SrErAu$_{2}$Ga$_{2}$ in P$\bar{3}$m1
functional: HSE06
N(E) within ~0.2 eV of E$_{F}$: 0.402 states/eV per atom
spin polarization ratio near the Fermi energy: -3.46 %
maximum site-projected spin moment: 3.032 μ_B

HfZr$_{2}$TiN$_{2}$ in Amm2
functional: PBEsol
N(E) within ~0.2 eV of E$_{F}$: 0.502 states/eV per atom
intraband plasma frequency ω$_{p}$ (isotropic average): 3.738 eV
⟨ρλ⟩ (orientational average): 14.24 10⁻¹⁶ Ω m²